HSE06 run on diamond cubic silicon [Fd-3m], (Fe_i–Sn_Si) defect complex, charge +1, spin 3/2, about C2v symmetry, nucleus: Si with 4 Si at 2.35 to 2.36 Å, 4.55 Å from the atom with the most spin, mean of 2 alike (remark: the isotropic part lacks core polarization) finished: isotropic part of the ²⁹Si hyperfine tensor = -2.88 MHz, silicon-29 dipolar hyperfine coupling constant (A∥ − A_iso)/2 = -0.35 MHz
harmonic transition-state theory on RPBE//rev-vdW-DF2 run on the reaction Mo(NH3)Cl4* → Mo(HCl)(NH2)Cl3* on Mo/N-terminated β-Mo2N(001) finished: 200 °C forward rate constant, log10(k/s⁻¹) = -1.3, 300 °C forward rate constant, log10(k/s⁻¹) = 1.1, 400 °C forward rate constant, log10(k/s⁻¹) = 2.7, lg(k_rev/s⁻¹) at 300 °C = 10.1
LAK + Landauer transport run on Cl substituting for Al at the Σ3 (111)[1-10] symmetric tilt grain boundary in CsCl-type NiAl, 3.52 solute atoms per nm² (remark: the same calculation in r2SCAN missed its lab check on pure metals' clean boundaries; the solute changed the boundary's structure; may not be converged) finished: solute contribution to the specific grain boundary resistance = 0.552 fΩ m², areal resistance = 1.27 fΩ m², average electron reflection coefficient = 57.8 %, areal Landauer conductance = 0.4551 ×10¹⁵ S/m²
rev-vdW-DF2 on r2SCAN+rVV10 geometries run on B/P co-doped amorphous silica (3 B and 2 P per 14 Si, Si28B6P4O75 supercell), reaction P-O + H2O → P-OH + H-O of one molecule with one P-O bond, mean over 3 typical bonds (remark: barely checked against measurements; the glass is a bond-switching model; probably about 0.2 eV too low, to judge by coupled cluster on molecules; the H passes by way of another atom; at some sites a higher saddle may lie on the way) finished: reaction barrier measured from the free molecule and the empty glass = 1.20 eV